DFT results

LDA gives tungsten replacing tantalum in TaNbMoP₃ [P3m1] (1-in-4 replacement) a density of states within about 0.4 eV of the Fermi level of 0.382 states/eV per atom.